Calculated properties

Calculations on a single Pb adatom on clean NiSi(010) (Pnma setting with b as the shortest axis) with r²SCAN+rVV10 (remark: the thin slab distorts; the surface is metastable, as it has a lower form) yield a distance to the nearest Ni atom (at its lowest site) of 2.72 Å, a height above the clean surface's outermost atom (at its lowest site) of 1.60 Å, a Bader charge (at its lowest site) of 0.40 e and a magnitude of its Hirshfeld spin moment (at its lowest site) of 0.00 μB.